Calculated properties

[r2SCAN+U] RuCoBaO6 [P312]: nearest-neighbour Co–O distance = 1.87 Å, nearest-neighbour Ru–O distance = 1.88 Å, nearest-neighbour Ba–O distance = 2.67 Å
[r2SCAN meta-GGA] SnPd4As [Pnma]: nearest-neighbour Pd–As distance = 2.49 Å, nearest-neighbour Pd–Sn distance = 2.65 Å
[r2SCAN meta-GGA] Mn4WV [F-43m]: Mn–Mn nearest-neighbor distance = 2.37 Å, nearest-neighbour V–Mn distance = 2.79 Å, nearest-neighbour W–Mn distance = 2.79 Å
[r2SCAN+rVV10] ZnYTlSe3 [Cmcm]: nearest-neighbour Zn–Se distance = 2.43 Å, nearest-neighbour Y–Se distance = 2.86 Å, nearest-neighbour Tl–Se distance = 3.33 Å